Calculated properties

[ωB97M-V//ωB97X-D3(BJ)] gaseous Ga(allyl), name: (allyl)gallium (remark: more diffuse functions might bind the anion more; the ion is at best metastable): proportion of Ga 4p character in the extra electron's orbital at the rearranged anion geometry = 95 %, r_rms of the excess-electron orbital (rearranged anion) = 2.8 Å